{"compound": "polar orthorhombic (Pca21) ZrO2 with Mg on 3.12% of the cation sites and compensating vacancies on 1.56% of the O sites", "system": "(001) film at -1% biaxial strain, one quasi-random Zr31MgO63 cell, uniform polarization reversal with the polar and spacer layers swapping roles", "method": "LDA", "remark": "not checked against measurements", "switching barrier [meV per formula unit]": 40.4, "energy of the reversed state relative to the start, with the dopants left in place [meV per formula unit]": 23.7, "spontaneous polarization (half the charge switched along c) [μC/cm²]": 54.4}
{"compound": "calcium- and silicon-codoped wurtzite AlN, with 8.33% and 8.33% of cation sites occupied, respectively", "system": "(0001) film, -3% biaxial strain, one Al40Ca4Si4N48 SQS, lowest-barrier unconstrained switching path found, 48 f.u.", "method": "r2SCAN", "remark": "not checked against measurements", "switching barrier [meV per formula unit]": 84.0}
{"compound": "Al0.67Sc0.33N (wurtzite), In content 12.5% of cation sites", "system": "fully relaxed, one Al26Sc16In6N48 SQS, lowest unconstrained polarization switching pathway found for 48 f.u.", "method": "LDA", "remark": "not checked against measurements", "switching barrier [meV per formula unit]": 72.2}
{"compound": "polar orthorhombic (Pca21) Hf0.5Zr0.5O2", "system": "(111) film at -1% biaxial strain, one quasi-random Hf16Zr16O64 cell, lowest unconstrained path found for polarization reversal in 32 formula units", "method": "LDA", "remark": "not checked against measurements", "switching barrier [meV per formula unit]": 39.4}